First-principles data

When YCl3 (P63/m) is calculated with HSE, the calculated direct band gap is 5.395 eV.